First-principles data

AgCNS [Pnnm] by r2SCAN meta-GGA -> softest optical mode frequency at q = 0 (negative if unstable) 12.95 cm⁻¹
Ba4Mn4Sn3Ge [I4mm] by DFT (PBEsol) (remark: not the ground state) -> softest optical mode frequency at q = 0 (negative if unstable) 55.32 cm⁻¹
Mo5Ta [P2/m, #10], under uniaxial strain of +2% in the [100] direction, other dimensions fixed by CHGNet 0.3.0 (machine-learned potential) -> softest optical mode frequency at q = 0 (negative if unstable) 49.00 cm⁻¹
Bi2In2PdAg [F222, #22] by r2SCAN meta-GGA -> softest optical mode frequency at q = 0 (negative if unstable) 38.27 cm⁻¹
3R-niobium disulfide [R3m, #160], +0.5% (0001) biaxial strain by rVV10 -> softest optical mode frequency at q = 0 (negative if unstable) 200.4 cm⁻¹
Cu2PtCa [R3m, #160], in the CaNiCu2 lattice by r2SCAN meta-GGA -> softest optical mode frequency at q = 0 (negative if unstable) 86.00 cm⁻¹
SnPd2Au [I-4m2, #119] by PET-OMat-S (machine-learned potential) -> softest optical mode frequency at q = 0 (negative if unstable) 70.23 cm⁻¹
InZn2NO2 [Cmc2_1, #36] by r2SCAN meta-GGA -> softest optical mode frequency at q = 0 (negative if unstable) 89.33 cm⁻¹, lattice thermal conductivity at 300 K, averaged over x, y and z 23.30 W m-1 K-1, directionally averaged lattice thermal conductivity at 300 K without isotope scattering 24.42 W m-1 K-1
HfCuSn [P-6m2] by SevenNet-l3i5 (machine-learned potential) -> softest optical mode frequency at q = 0 (negative if unstable) 85.30 cm⁻¹
VTiTaN3 [P-6, #174] by SevenNet-0 (machine-learned potential) -> softest optical mode frequency at q = 0 (negative if unstable) 92.29 cm⁻¹
ZnCu2Sr2 [Immm, #71] by DFT (PBEsol) -> softest optical mode frequency at q = 0 (negative if unstable) 82.46 cm⁻¹
Sn2Au2Ba [P2_1/m, #11] by DFT (PBEsol) -> softest optical mode frequency at q = 0 (negative if unstable) 29.42 cm⁻¹